When CdClNiP (space group I-4m2) is calculated with MACE-MPA-0 (machine-learned potential), the formation energy per atom is -0.09 eV atom⁻¹.
We ran MACE-MPA-0 (machine-learned potential) on Cd2Zn2S3Se (space group P3m1) and found that its formation energy per atom is -0.69 eV atom⁻¹.